Simulation summary

Calculations on L12 MnZn<sub>3</sub> [No. 221] with r2SCAN meta-GGA yield a largest atom-resolved magnetic moment of 3.55 μ_B, a magnetic polarization J of 0.00 T, an absolute spin polarisation at the Fermi level of 0.00 % and an energetic preference for ferromagnetism over the lowest-lying alternative ordering of -39 meV per magnetic atom. In the lab, MnZn3 (α) shows an ordered moment of 2.5 μB (for Mn, neutron diffraction).
Calculations on C<sub>6</sub>H<sub>6</sub>O<sub>8</sub>N<sub>4</sub> [No. 2] with r²SCAN+rVV10 yield a shear modulus μ of 11 GPa and a Young's modulus of 27 GPa.
With r²SCAN+rVV10, we obtain for CsK(OH)<sub>2</sub> [No. 4] a net magnetization of 0.0 μB/atom.
With r2SCAN meta-GGA, we obtain for TiCuGe [Pnma] a bulk modulus of 148 GPa.
Calculations on MnIr<sub>5</sub> [No. 10] with r2SCAN meta-GGA yield a theoretical density of 20.00 g/cm^3, a decomposition energy ΔE<sub>d</sub> (compound minus competing phases) of 18 meV/atom, a cohesion energy of 6.64 eV per atom and a Fermi-level density of states of 0.77 per eV per atom.
Calculations on Mn<sub>3</sub>B [No. 62] with r2SCAN meta-GGA yield a largest atom-resolved magnetic moment of 2.92 μ_B, a magnetic polarization J of 0.00 T and an absolute spin polarisation at the Fermi level of 0.00 %.
Calculations on K<sub>6</sub>MgH<sub>8</sub> [No. 225] with r2SCAN meta-GGA yield a mass loss as H<sub>2</sub> in the first decomposition step of 1.51 %.
Calculations on BaYAgTe<sub>3</sub> [No. 63] with r²SCAN+rVV10 yield a ΔH<sub>f</sub> of -1.5 eV per atom.